Ag2GeS3 (No. 9), (010) in-plane biaxial strain of -1%; DFT-r2SCAN (remark: without LO-TO splitting); highest zone-center phonon frequency 418 cm-1
BaPt2Ni (No. 166); HSE12s+SOC; density of states within about 0.2 eV of the Fermi level 0.415 states/eV per atom; mean Fermi velocity 3.811 10⁵ m/s